With PBE+D3(BJ), we obtain for V_{As}^0 in HfAsI in P3m1 (-1% biaxial strain in the (0001) plane of the ordered structure, 27-atom supercell, referenced to the pure elements) (remark: doubtful) a ΔE_f of 3.14 eV.

Calculations on O_{i}^0 in stannite copper zinc tin selenide (32-atom simulation cell, with respect to the elemental phases) with MACE-MPA-0 (machine-learned potential) (remark: doubtful) yield a ΔE_f of -0.39 eV.

With PBE, we obtain for Zr_{Pb}^0 (5-fold site) in Pb3ZrTi2O9 in Cm (30-atom simulation cell, with respect to the elemental phases) (remark: doubtful: it includes the strain energy of another functional's geometry) a ΔE_f of -2.20 eV.

Calculations on V_{O}^0 (next to 3 Al) in GaAlO3 in Cm (30-atom simulation cell, with respect to the elemental phases) with PBEsol yield a ΔE_f of 6.58 eV.

Calculations on V_{Se}^0 (site 1 of 2) in ordered GaTe0.25Se0.5S0.25 in P3m1 (32-atom simulation cell, with respect to the elemental phases) with r2SCAN (remark: doubtful: it includes the strain energy of another functional's geometry) yield a ΔE_f of 3.27 eV.

With SevenNet-l3i5 (machine-learned potential), we obtain for a neutral O vacancy (next to 1 Li, 1 Nb and 1 Ta) in Li2TaNbO6 in Amm2 (30-atom cell, from the pure elements) a ΔE_f of 5.08 eV.

With SevenNet-0 (machine-learned potential), we obtain for V_{W}^0 in ordered TaW0.5Mo0.5N2 in P-6m2 (32-atom simulation cell, with respect to the elemental phases) a ΔE_f of 0.64 eV.

With MACE-MPA-0+D3(BJ) (machine-learned potential), we obtain for a neutral Ga vacancy in chalcopyrite AgGaS2 in I-42d (32-atom cell, from the pure elements) a ΔE_f of 4.24 eV.

With PET-OMat-S (machine-learned potential), we obtain for V_{Ti}^0 (site 1 of 3) in ordered Hf0.5Ti2.5WC4 in C2/m (32-atom simulation cell, with respect to the elemental phases) a ΔE_f of 6.44 eV.

Calculations on As_{Al}^0 in ScAlPAs in Pmn21 (32-atom simulation cell, with respect to the elemental phases) with PBEsol yield a ΔE_f of 1.30 eV.

Calculations on V_{Te}^0 in Li2ZrTeO6 in R3 (40-atom simulation cell, with respect to the elemental phases) with MACE-MPA-0 (machine-learned potential) yield a ΔE_f of 13.44 eV.

Calculations on a neutral Mo interstitial in MoSiC2 in R3m (28-atom cell, from the pure elements) with MACE-MPA-0 (machine-learned potential) yield a ΔE_f of 1.91 eV.

Calculations on V_{N}^0 in TiNbCN in R3m (28-atom simulation cell, with respect to the elemental phases) with PET-MAD-S 1.6 (machine-learned potential) yield a ΔE_f of 2.09 eV.

With PBEsol, we obtain for V_{Ru}^0 in Ru3Sb in Pm-3m (Sb-rich limit, 32-atom supercell) a ΔE_f of 0.91 eV.

With LDA, we obtain for a neutral N vacancy (next to 2 Ge and 1 Si) in Ge3Si3N8 in R3 (28-atom cell, from the pure elements) (remark: doubtful: it includes the strain energy of another functional's geometry) a ΔE_f of 4.02 eV.

Calculations on W_{Se}^0 (next to 3 Mo) in ordered W0.5Mo0.5Se2 in P-6m2 (24-atom simulation cell, with respect to the elemental phases) with r2SCAN (remark: doubtful: it includes the strain energy of another functional's geometry) yield a ΔE_f of 6.06 eV.

Calculations on B_{i}^0 in tungsten hemicarbide (W2C) in P-31m (W-rich limit, 27-atom supercell) with PET-MAD-S 1.6 (machine-learned potential) yield a ΔE_f of 0.88 eV.

With MACE-MPA-0 (machine-learned potential), we obtain for Si_{C}^0 (next to 3 Si and 1 V) in VSiC2 in P63mc (32-atom simulation cell, with respect to the elemental phases) a ΔE_f of 2.12 eV.

Calculations on V_{Ti}^0 in TiWBSe in P-6m2 (32-atom simulation cell, with respect to the elemental phases) with PBE+rVV10L (remark: doubtful: it includes the strain energy of another functional's geometry) yield a ΔE_f of 3.90 eV.

With vdW-DF-cx, we obtain for V_{Bi}^0 (site 2 of 3) in Bi3SbSTe5 in P1 (30-atom simulation cell, with respect to the elemental phases) (remark: doubtful: it includes the strain energy of another functional's geometry) a ΔE_f of 1.83 eV.

Calculations on Te_{i}^0 in ordered CdSe0.5Te0.5 in P-4m2 (32-atom simulation cell, with respect to the elemental phases) with PBE+D3(BJ) (remark: doubtful: it includes the strain energy of another functional's geometry) yield a ΔE_f of 1.74 eV.

With PBE, we obtain for Sb_{Ta}^0 in half-Heusler TaRuSb (24-atom simulation cell, with respect to the elemental phases) (remark: doubtful: it includes the strain energy of another functional's geometry) a ΔE_f of 1.59 eV.

With r2SCAN, we obtain for a neutral Ge-on-Te antisite (next to 6 Sb) in GeSb2STe3 in R3m (28-atom cell, from the pure elements) (remark: doubtful: it includes the strain energy of another functional's geometry) a ΔE_f of 1.19 eV.

Calculations on V_{Pt}^0 (11-fold site) in Pt2Ge in P31m (Pt-rich limit, 27-atom supercell) with AM05 (remark: doubtful: it includes the strain energy of another functional's geometry) yield a ΔE_f of 0.58 eV.

Calculations on V_{W}^0 (site 2 of 2) in ordered Mo0.25W0.75S2 in Imm2 (24-atom simulation cell, with respect to the elemental phases) with optB88-vdW (remark: doubtful: it includes the strain energy of another functional's geometry) yield a ΔE_f of 5.73 eV.

Calculations on V_{Mg}^0 in ordered Mg0.5Zn0.5O in P-4m2 (64-atom simulation cell, with respect to the elemental phases) with RPBE (remark: doubtful: it includes the strain energy of another functional's geometry) yield a ΔE_f of 8.08 eV.

With PBE, we obtain for V_{Sn}^0 in cadmium metastannate (CdSnO3) in C2/m (30-atom simulation cell, with respect to the elemental phases) a ΔE_f of 9.96 eV.

Calculations on P_{As}^0 (site 4 of 4) in ordered Ga0.8Al0.2P0.2As0.8 in Cm (30-atom simulation cell, with respect to the elemental phases) with r2SCAN (remark: doubtful: it includes the strain energy of another functional's geometry) yield a ΔE_f of -0.11 eV.

Calculations on V_{Rb}^0 in rubidium hexachloroplumbate(IV) (Rb2PbCl6) in Fm-3m (36-atom simulation cell, with respect to the elemental phases) with r2SCAN (remark: doubtful: the cell's symmetry or starting geometry may have kept it from a lower structure) yield a ΔE_f of 6.06 eV.

Calculations on Pt_{Pd}^0 in Fe6PtPd in P4/mmm (32-atom simulation cell, with respect to the elemental phases) with PET-OMat-S (machine-learned potential) yield a ΔE_f of -0.59 eV.

With optB86b-vdW, we obtain for Li_{i}^0 in ruthenium ditelluride (RuTe2) in Pa-3 (Te-rich limit, 24-atom supercell) (remark: doubtful: it includes the strain energy of another functional's geometry) a ΔE_f of 0.72 eV.

Calculations on Se_{Te}^0 (site 1 of 3) in ordered GeSe0.5Te0.5 in Cm (36-atom simulation cell, with respect to the elemental phases) with optB88-vdW (remark: doubtful: it includes the strain energy of another functional's geometry) yield a ΔE_f of -0.40 eV.